Calculated properties

InGa₄P₃As₂ in I4̄m2 / r2SCAN+rVV10 / calculated widest band gap in the vicinity of the Fermi level 1.346 eV / calculated electronic gap between occupied and empty levels 1.346 eV
Sr₃Sn₂O₇ in Cmcm / PBEsol0 / calculated widest band gap in the vicinity of the Fermi level 5.086 eV / calculated electronic gap between occupied and empty levels 5.086 eV